ordered Sc0.75Al0.25N (Pm-3m), +3% equibiaxial strain in (001)
functional: r2SCAN
atomic volume: 11 Å³ per atom

ordered MoS0.25Te1.75 (P3m1), [0001] axis strained uniaxially by -1%
functional: r2SCAN+rVV10
a: 3.497 Å
c: 27.62 Å
ρ_calc: 7.431 g/cm3
mean nearest-neighbour distance: 2.671 Å
shortest S–neighbor distance in the first coordination shell: 2.467 Å
longest S–X distance (X = first-shell neighbor): 2.467 Å

Ag2ZrF6 (P-31m)
functional: HSE06
atomic volume: 16 Å³ per atom

CuBS2 (I-42d)
functional: r2SCAN+D3(BJ)
remark: without LO-TO splitting
highest phonon wavenumber at q = 0 (without LO–TO splitting): 665 cm⁻¹

Hf2TiSe6 (C2/m)
functional: r2SCAN+D3(BJ)
heat of formation: -1.4 eV per atom

MoB3 (R-3m), +1.6% equibiaxial strain in (0001)
functional: r2SCAN
density of states within about 0.2 eV of the Fermi energy: 0.115 states/eV per atom
elastic strain energy: 8.770 meV/atom
mean in-plane stress σ∥ (positive = tensile): 9.384 GPa

SnTe3 (P4/mmm)
functional: PBEsol
heat of formation: -0.1 eV per atom

MgCdZn3S5 (R3m), [1-100] axis strained uniaxially by +2%
functional: HSE06
theoretical band gap: 2.8 eV

Ti2TaAl3 (Cmmm)
functional: optB88-vdW
atomic volume: 16 Å³ per atom

LuBiV2O8 (I-4)
functional: HSE06
C33: 202.5 GPa
C44: 53.50 GPa
polycrystalline Poisson's ratio ν (Hill average): 0.326
polycrystalline longitudinal elastic wave velocity vl: 5.684 km/s
transverse acoustic velocity vT in polycrystalline form: 2.887 km/s
ΘD (elastic): 420.6 K

InGa4P3Sb2 (R3m), +3% biaxial strain in the (0001) plane, other dimensions held
functional: r2SCAN50
theoretical band gap: 2.1 eV

ZrPtIn (F-43m)
functional: MS2
atomic volume: 22 Å³ per atom

Ge2BiGaTe5 (Cm)
functional: optB88-vdW
direction-averaged hole mass mh (harmonic mean): 0.305 m₀

In2Ga4As3Sb3 (P3m1)
functional: r2SCAN
heat of formation: -0.3 eV per atom

CdTiWO6 (P312)
functional: PET-OMAD-S+D3(BJ) (machine-learned potential)
C44: 45.22 GPa
polycrystalline Poisson's ratio ν (Hill average): 0.322
polycrystalline longitudinal elastic wave velocity vl: 5.493 km/s
transverse acoustic velocity vT in polycrystalline form: 2.817 km/s
ΘD (elastic): 413.1 K

In3BN3P (P3m1), -1% equibiaxial strain in (11-20)
functional: HISS
theoretical direct band gap: 0.783 eV
elastic strain energy: 3.042 meV/atom
mean in-plane stress σ∥ (positive = tensile): -3.393 GPa